Calculations on an O vacancy next to 2 substitutional N on 2 neighboring O sites, near the interface of amorphous SiO2 on amorphous InGaZnO4 (at a depth of 0.3 Å in amorphous SiO2 from interface 1) with DFT-r2SCAN (remark: one site in one model; a metastable level in HSE06; involves a charge at which two N have bonded as N2 or its anion; includes a wider rearrangement of the stack; an unsure charge correction; the same calculation in HSE06 missed its lab check) yield a transition level above valence band of amorphous InGaZnO4 (+6/+5) of 0.13 eV.